First-principles data

La8Gd8Al16O47 (Pm) was studied in r2SCAN (remark: the magnetic order is undecided), where its largest atomic moment equals 6.91 μB, its magnetisation equals 0.77 T and its lead of parallel spins over the best other order equals 0.0 meV per magnetic atom.

Within r2SCAN, La3SbN (Pnma) is found to have an energy of formation of -1.23 eV per atom.

BaSrBiInS5 (Cmc21) was studied in r2SCAN+rVV10, where its shear modulus equals 24 GPa and its Young's modulus equals 61 GPa.

A He interstitial in Zr5Sn3N (P63/mcm) was studied in r2SCAN, where its change of the cell's net moment with one He atom added equals 0.00 μB.

Within RPBE, the (1 1 1) surface plane of Ni3Pd13 (Amm2) is found to have an adsorption energy of H by RPBE of -0.39 eV, an adsorption energy of S by RPBE of -1.63 eV and an adsorption energy of H less that of S by RPBE of 1.25 eV.

Within r2SCAN, the (30-31) surface plane of NaPd5 (P6/mmm) is found to have a work function of 4.44 eV.

Within r2SCAN+U, Ba2Sr2NiFeMo2O12 (Pmmm) is found to have a volume of 12.8 Å³ per atom.

Within r2SCAN, the (20-23) surface of Ta3C2N (P63/mmc) is found to have a surface energy of 2.72 J/m².